DFT results

1. Ga4Al4P7As (Cm), Si substituting for P (site 6 of 7), 1 in 21: r2SCAN meta-GGA energy of substitution 2.74 eV
2. InBiTe2(11-20) slab (R3m), 8.8 Å film: HSE06 hybrid DFT CBM depth below vacuum 3.51 eV
3. Yb4Bi3 (I-43d), point defect Yb(Bi)×, 28-atom cell: r2SCAN meta-GGA DOS within ~0.4 eV of EF 9.042 states/eV per atom
4. Ag2HgSnS2Te2 (C2), point defect As(S), 1 in 8: mBEEF (remark: doubtful: it includes the strain energy of another functional's geometry) energy of substitution 0.90 eV